Calculated properties

We ran GGA-PBE on NbWCN (space group P3m1) (+0.75% biaxial strain in the (0001) plane) and found that its density of states within about 0.2 eV of the Fermi level is 0.146 states/eV per atom, its energy relative to the unstrained cell is 2.901 meV/atom and its mean in-plane stress, positive in tension is 5.692 GPa.

When Ni2TlS2 (space group I4/mmm) is calculated with GGA-PBE, the density of states within about 0.2 eV of the Fermi level is 0.958 states/eV per atom, the Drude plasma energy (mean over directions) is 3.826 eV, the Drude plasma energy (in the basal plane) is 4.396 eV, the Drude plasma energy (along c) is 2.293 eV, the resistivity times mean free path, ρλ (mean over directions) is 11.58 10⁻¹⁶ Ω m² and the resistivity times mean free path, ρλ (in the basal plane) is 8.936 10⁻¹⁶ Ω m².

When rock-salt YSe (space group Fm-3m) is calculated with DFT-LDA, the density of states within about 0.2 eV of the Fermi level is 0.459 states/eV per atom, the mean Fermi velocity is 9.092 10⁵ m/s, the shear modulus (Hill average) is 39.50 GPa, the Young's modulus (Hill average) is 104.2 GPa, the elastic constant C11 is 242.5 GPa and the elastic constant C12 is 22.45 GPa.

When Co2Cu3 (space group R-3m) (+1% biaxial strain in the (0001) plane) is calculated with GGA-PBE, the density of states within about 0.2 eV of the Fermi level is 0.879 states/eV per atom, the spin polarisation near the Fermi level is -61.83 %, the largest spin moment on one atom is 1.672 μB, the energy relative to the unstrained cell is 2.648 meV/atom and the mean in-plane stress, positive in tension is 3.517 GPa.

When CaHfNi<sub>2</sub>C<sub>2</sub> (space group P-4m2) (biaxial ε<sub>∥</sub> = -3%, (001) plane) is calculated with r2SCAN meta-GGA, the density of states within about 0.2 eV of the Fermi level is 0.347 states/eV per atom.

When V2MoN3 (space group Immm) (on the lattice of Ti2MoN3) is calculated with r2SCAN meta-GGA (remark: doubtful), the density of states within about 0.2 eV of the Fermi level is 0.697 states/eV per atom, the spin polarisation near the Fermi level is 44.61 % and the largest spin moment on one atom is 1.269 μB.

When Ba2InVO6 (space group P4/mmm) is calculated with GGA-PBEsol, the density of states within about 0.2 eV of the Fermi level is 0.084 states/eV per atom.

We ran DFT-LDA on KYIn<sub>2</sub>Sb<sub>2</sub> (space group Pmm2) (3 GPa) (remark: doubtful) and found that its density of states within about 0.2 eV of the Fermi level is 0.241 states/eV per atom.

When LaMnPS (space group P4/nmm) (4 GPa) is calculated with DFT-LDA, the density of states within about 0.2 eV of the Fermi level is 0.645 states/eV per atom, the spin polarisation near the Fermi level is -5.30 % and the largest spin moment on one atom is 1.391 μB.

We ran SCAN on Zr (zirconium) (space group Fm-3m) and found that its density of states within about 0.2 eV of the Fermi level is 1.438 states/eV per atom and its mean Fermi velocity is 4.947 10⁵ m/s.

When TmAu2In (space group Fm-3m) (on the lattice of TmCu2In) is calculated with r2SCAN meta-GGA, the density of states within about 0.2 eV of the Fermi level is 2.263 states/eV per atom, the mean Fermi velocity is 1.727 10⁵ m/s, the spin polarisation near the Fermi level is -82.16 % and the largest spin moment on one atom is 1.617 μB.

We ran revTPSS on KInCu<sub>2</sub>O<sub>4</sub> (space group Amm2) and found that its density of states within about 0.2 eV of the Fermi level is 0.339 states/eV per atom.

We ran GGA-PBEsol on WCrO<sub>6</sub> (space group P4/mmm) and found that its density of states within about 0.2 eV of the Fermi level is 0.433 states/eV per atom.

We ran DFT-LDA on LaSi<sub>2</sub> (lanthanum disilicide) (space group I4/mmm) and found that its density of states within about 0.2 eV of the Fermi level is 0.498 states/eV per atom and its mean Fermi velocity is 6.309 10⁵ m/s.

We ran PBE+D3(BJ) on ZrSe<sub>3</sub> (zirconium triselenide) (space group P2<sub>1</sub>/m) (+1% uniaxial deformation along [010]) and found that its density of states within about 0.2 eV of the Fermi level is 0.081 states/eV per atom, its energy relative to the unstrained cell is 0.665 meV/atom and its uniaxial stress, positive in tension is 1.130 GPa.

We ran RPBE on AlTlNP (space group P3m1) and found that its density of states within about 0.2 eV of the Fermi level is 0.477 states/eV per atom and its mean Fermi velocity is 5.131 10⁵ m/s.

We ran r2SCAN meta-GGA on Mn2Au3Ni3 (space group P-4m2) (remark: doubtful) and found that its density of states within about 0.2 eV of the Fermi level is 0.508 states/eV per atom and its spin polarisation near the Fermi level is -40.89 %.

We ran rSCAN on MoRu<sub>2</sub> (space group Fd-3m) and found that its density of states within about 0.2 eV of the Fermi level is 1.357 states/eV per atom.

We ran GGA-PBEsol on Sr<sub>2</sub>TaSnO<sub>6</sub> (space group C2/m) and found that its density of states within about 0.2 eV of the Fermi level is 0.213 states/eV per atom.

When WMoCoB<sub>2</sub> (space group Cmmm) is calculated with GGA-PBEsol, the density of states within about 0.2 eV of the Fermi level is 0.651 states/eV per atom.

We ran PBE+D3(BJ) on AuAgSn<sub>3</sub> (space group C2) and found that its density of states within about 0.2 eV of the Fermi level is 0.373 states/eV per atom.

When TaNbAl<sub>6</sub> (space group P4/mmm) is calculated with TPSS, the density of states within about 0.2 eV of the Fermi level is 0.129 states/eV per atom.

We ran GGA-PBEsol on hcp titanium (+1.5% uniaxial deformation along [11-20]) and found that its density of states within about 0.2 eV of the Fermi level is 1.081 states/eV per atom, its mean Fermi velocity is 2.733 10⁵ m/s, its energy relative to the unstrained cell is 1.163 meV/atom and its uniaxial stress, positive in tension is 1.689 GPa.

We ran GGA-PBE on Nb<sub>2</sub>BO (space group R-3m) (in the unit cell of Nb<sub>2</sub>CO) and found that its density of states within about 0.2 eV of the Fermi level is 0.281 states/eV per atom and its mean Fermi velocity is 7.314 10⁵ m/s.